Calculated properties

Compound  Symmetry  System  Functional  Remark  Total magnetic moment per cell [μ_B]  Highest spin magnetic moment among all atomic sites [μ_B]
Hg6Se5Te  P3m1  neutral mercury monovacancy (V_Hg) (site 3 of 6), simulation box of 36 atoms  PBE+D3(BJ)  doubtful  0.192  0.032
Cu2AlGaO4  P-3m1  neutral Cu-on-Al antisite, 32-atom cell  PBE  -  1.982  0.754
CdI2-type MgBr2  P-3m1  Te substituting for Br, under -0.5% of biaxial strain in the (0001) plane, 1 in 18  LDA  -  0.999  0.367
KNaLi2Se2  P4mm  Br substituting for Se (site 1 of 2), 1 in 8  PBE  doubtful  0.110  0.005
BaAl2B2O7  R32  neutral barium monovacancy (V_Ba), simulation box of 48 atoms  r2SCAN  -  2  0.163
In3AlO6  R3  neutral In vacancy (site 3 of 3), 40-atom cell  optB88-vdW  -  3  0.454
Ge3Si3N8  Pm  Al substituting for Ge (site 2 of 3), 1 in 6  PBE+D3(BJ)  doubtful  0.001  0.000
ordered K0.5Na0.5MgF3  P4/mmm  oxygen replacing fluorine (O_F) (2-fold site), 8.33% O-doped  LDA  -  1  0.682